Computed values

Task: estimate the DFT (r2SCAN) result for AlSi23C23N (Cm, monoclinic).
Answer: energy above competing phases 25 meV/atom

Q: What does DFT (r2SCAN) give for LiScHf4Zr15O39 (P1)?
A: The energy above competing phases is 35 meV/atom.

Task: estimate the DFT (r2SCAN) result for ScTi36Si17N18 (P-6m2).
Answer: energy above competing phases 88 meV/atom

Task: estimate the DFT (r2SCAN) result for Nd3TaN4 (C2/c, monoclinic).
Answer: energy above competing phases 48 meV/atom and states at Fermi level 0.22 per eV per atom